Calculated properties

PET-OMat-S (machine-learned potential) gives triclinic Al<sub>2</sub>TaNbN<sub>4</sub>O<sub>2</sub> in P1, no. 1 (uniaxially strained by -2.4% along [100]) a volume of 16.3 Å³ per atom. DFT (PBEsol) predicts that a sheet of WMoO6 (+2% uniaxial strain in its plane, at right angles to a shortest lattice vector, other dimensions held) (remark: doubtful) has an ionization potential of 8.71 eV. DFT (r2SCAN) predicts that rhombohedral Al<sub>4</sub>NPSb<sub>2</sub> in R3m, no. 160 (P = 1 GPa) has a density of states within about 0.2 eV of the Fermi level of 0.095 states/eV per atom. PBE+D3 predicts that ZnIn2Se4 in Aem2 (remark: doubtful) has a hole mass (harmonic mean over directions) of 0.263 m_e. PET-MAD-S 1.6 (machine-learned potential) predicts that orthorhombic TiGeO<sub>4</sub> in Cmmm, no. 65 (+2% biaxial strain parallel to (100)) has a volume of 10.2 Å³ per atom. DFT (PBE) gives an isolated sheet of V<sub>2</sub>Se<sub>3</sub>Te a mean distance to the nearest neighbour of 2.536 Å, a height between the outermost atoms of 3.440 Å, a lattice constant a of 3.405 Å, a lattice constant b of 5.887 Å and a mean distance from the V site to its 6 nearest neighbours of 2.560 Å. DFT (PBEsol) predicts that Pd2GeSi in C222 has a lattice constant a of 3.065 Å, a lattice constant b of 8.223 Å, a lattice constant c of 4.798 Å, a density of 8.611 g/cm³ and a mean distance to the nearest neighbour of 2.493 Å. PET-OMat-S+D3(BJ) (machine-learned potential) gives orthorhombic In<sub>2</sub>ScN<sub>3</sub> in Cmc2<sub>1</sub>, no. 36 a formation energy of -0.62 eV per atom. DFT (PBE) predicts that ZrSiN2O in Cc (remark: doubtful) has a hole mass (harmonic mean over directions) of 2.001 m_e. rSCAN predicts that rutile HfO2 in P42/mnm has a hole mass (harmonic mean over directions) of 1.925 m_e. GFN1-xTB (tight binding) gives anatase titanium dioxide in I4<sub>1</sub>/amd, no. 141 (-3% biaxial strain parallel to (110)) (remark: doubtful) a hole mass (harmonic mean over directions) of 1.382 m_e. As measured, unstrained TiO2 (anatase, I41/amd) has a hole mass of 0.8 m_e (298 K). DFT (PBEsol) gives hexagonal cobalt(II) selenide (CoSe) in P6<sub>3</sub>/mmc, no. 194 (P = 3 GPa) a density of states within about 0.2 eV of the Fermi level of 0.902 states/eV per atom and a mean Fermi velocity of 3.604 10⁵ m/s. HSE06@PBE predicts that an isolated sheet of WSSe has a theoretical band gap of 2.13 eV. DFT (r2SCAN) predicts that a sheet of Ge2SbScSe5 (+1% biaxial strain in its plane) (remark: doubtful) has an ionization potential of 5.01 eV. DFT (PBE) gives monoclinic Cd<sub>4</sub>HfSnO<sub>8</sub> in P2/m, no. 10 (-1% biaxial strain parallel to (010)) (remark: doubtful) a hole mass (harmonic mean over directions) of 1.601 m_e. DFT (PBE) gives layered perovskite strontium orthotitanate (P = 4 GPa) a lattice constant a of 3.885 Å, a lattice constant c of 12.56 Å, a density of 5.030 g/cm³, a mean distance to the nearest neighbour of 2.104 Å and a mean distance from the Ti site to its 6 nearest neighbours of 1.960 Å. In experiments on Sr2TiO4 (I4/mmm) at ambient pressure, the density is 4.7 g/cm³. In experiments on Sr2TiO4 (K2NiF4 type, I4/mmm) at ambient pressure, a = 3.886, c = 12.597 Å. DFT (r2SCAN) predicts that monoclinic In<sub>3</sub>Ga<sub>2</sub>AlSb<sub>6</sub> in Cm, no. 8 has a theoretical band gap of 0.00 eV. DFT (PBEsol) gives orthorhombic InGaP<sub>2</sub> in Pmn2<sub>1</sub>, no. 31 (uniaxially strained by +2% along [100]) a theoretical band gap of 0.96 eV. Measurements on unstrained Ga0.5In0.5P (alloy, F-43m) find a band gap of 1.9 eV (298 K, direct, random alloy (disordered Ga/In)). r2SCAN+rVV10 predicts that L11 NiCu (P = 2 GPa) has a density of states at the Fermi level of 0.737 states/eV per atom and a mean Fermi velocity of 4.123 10⁵ m/s. DFT (PBEsol) gives tetragonal LiAg<sub>3</sub> in I4/mmm, no. 139 (+1.5% biaxial strain parallel to (001)) a density of states within about 0.2 eV of the Fermi level of 0.290 states/eV per atom, a mean Fermi velocity of 10.80 10⁵ m/s, an energy relative to the unstrained cell of 1.710 meV/atom and a mean in-plane stress, positive in tension of 1.007 GPa. SCAN gives RuIr in P-3m1 a volume of 13.6 Å³ per atom. SevenNet-l3i5 (machine-learned potential) gives HTaO3 in R-3 a volume of 11.6 Å³ per atom. rev-vdW-DF2 gives trigonal HfSSe in P-3m1, no. 164 (P = 8 GPa) a volume of 20.4 Å³ per atom. DFT (r2SCAN) gives monoclinic aluminum niobate in C2/m, no. 12 a theoretical smallest direct gap of 4.147 eV.